Relaxed structures from a DFT study of the aqueous oxidation of the Si-Ge bond of SiH2(OH)-GeH3 (a cluster model of SiGe) by H2O2 with HCl; 3 further explicit waters, its parts already together, multistep oxidation

They can include metastable forms and fragments. Learned potentials proposed many of the starting structures.

The reactants' complex (1 Cl, 1 Ge, 15 H, 6 O and 1 Si atoms, singlet), relaxed in B3LYP-D4 in a continuum of water:
24
pbc="F F F"
O 0.322 0.243 -1.408
Si -0.87 1.353 -1.781
Ge -2.889 0.115 -2.069
O -1.058 -1.311 1.101
O -0.191 -1.869 0.102
Cl 3.064 1.479 -0.984
O 2.216 -2.072 1.442
O 2.43 0.45 1.735
O -0.018 1.051 2.112
H 1.245 0.602 -1.281
H -0.507 2.086 -3.022
H -1.003 2.347 -0.682
H -3.276 -0.627 -0.771
H -2.736 -0.932 -3.19
H -4.049 1.062 -2.436
H -1.932 -1.301 0.663
H 0.036 -1.075 -0.473
H 1.453 0.75 1.9
H 2.109 -2.547 2.282
H 1.339 -2.128 0.99
H 2.394 -0.582 1.651
H 2.692 0.812 0.823
H -0.478 0.277 1.71
H -0.292 1.819 1.585

The products' complex (1 Cl, 1 Ge, 15 H, 6 O and 1 Si atoms, singlet), relaxed in B3LYP-D4 in a continuum of water:
24
pbc="F F F"
O -1.63 -0.986 -0.639
Si -1.435 0.512 -1.302
Ge -1.032 2.646 1.027
O -0.531 1.485 -0.321
O 1.34 -1.431 1.483
Cl 0.615 -3.008 -1.177
O -1.264 -0.945 2.151
O 1.917 0.605 0.118
O 2.502 -0.67 -2.03
H -1.556 -1.005 1.215
H -2.786 1.092 -1.439
H -0.716 0.396 -2.588
H -0.125 2.27 2.201
H -2.519 2.371 1.279
H -0.757 4.045 0.467
H 1.707 -0.214 0.749
H 0.427 -1.272 1.838
H 2.207 0.173 -0.77
H -1.72 -1.667 2.608
H -0.928 -1.667 -0.826
H 1.017 1.02 -0.068
H 1.194 -2.062 0.739
H 2.161 -0.236 -2.828
H 1.912 -1.451 -1.886

The products' complex (1 Cl, 1 Ge, 15 H, 6 O and 1 Si atoms, singlet), relaxed in B3LYP-D4 in a continuum of water:
24
pbc="F F F"
O 0.012 -0.636 1.926
Si 0.155 -1.877 0.847
Ge 2.535 -1.271 -1.178
O -0.669 0.497 -1.772
O 0.787 -1.349 -0.584
Cl -2.539 1.068 1.763
O -3.054 -0.131 -1.074
O 1.76 1.49 1.345
O -0.357 2.383 -0.132
H -0.824 -0.095 1.903
H -1.179 -2.441 0.559
H 1.084 -2.854 1.45
H 2.643 -2.371 -2.239
H 3.405 -1.528 0.058
H 2.671 0.143 -1.749
H -1.646 0.231 -1.589
H -0.105 -0.246 -1.39
H -1.085 2.147 0.488
H -3.756 0.36 -1.529
H -3.027 0.238 -0.156
H 1.979 2.025 2.123
H 1.243 0.73 1.692
H -0.498 1.321 -1.139
H 0.466 2.165 0.379

An intermediate (1 Cl, 1 Ge, 15 H, 6 O and 1 Si atoms, singlet), relaxed in B3LYP-D4 in a continuum of water:
24
pbc="F F F"
O 0.858 -0.174 2.871
Si 0.42 1.416 1.188
Ge 1.793 -0.046 -0.111
O -0.151 2.557 -0.026
O 0.973 3.128 -0.746
Cl -1.37 -2.156 2.038
O -1.743 -1.426 -0.825
O 0.023 -2.676 -2.21
O -1.741 0.997 -1.626
H 0.655 0.175 3.754
H 1.145 2.292 2.134
H -0.958 1.042 1.557
H 1.538 0.154 -1.619
H 3.284 0.254 0.16
H 1.555 -1.532 0.218
H -1.184 1.64 -1.121
H 0.976 4.046 -0.42
H 0.175 -0.875 2.706
H -1.025 -1.926 -1.36
H -1.581 -1.584 0.166
H 0.887 -2.622 -1.769
H -0.171 -3.625 -2.272
H -2.638 1.364 -1.613
H -1.72 -0.424 -1.074
